| formula | system | functional | remark | barrier to diffuse 10 Å from its lowest-energy site [eV] |
|---|---|---|---|---|
| an extra Na atom in amorphous HfAl2O5 | charge +1, mean over cells | r²SCAN+rVV10 on r²SCAN geometries | not checked against measurements; a learned potential made the glass; a lower path may be missing | 2.30 |
| an extra Sn atom in amorphous InGaZnO4 | charge +4, mean over cells | PBEsol on r²SCAN geometries | not checked against measurements; a learned potential made the glass; a lower path may be missing | 3.03 |
| added Ir atom in a-AlN | defect charge 0, ensemble average over cells | r2SCAN | not checked against measurements; a learned potential made the glass; a lower path may be missing | 3.79 |
| single Co interstitial in a-C:H with 36% H content | defect charge 0, ensemble average over cells | HSE06 on r²SCAN geometries | not checked against measurements; the glass is a bond-switching model; charge or spin leaves the guest in some cells; the glass settles at the lowest site, which raises the barrier; a lower path may be missing | 2.57 |